First-principles data

Nb6WRh(100) surface (I4/mmm), t_film = 4.6 Å by HSE12 (remark: doubtful: it includes the strain energy of another functional's geometry) → surface energy 2.63 J/m2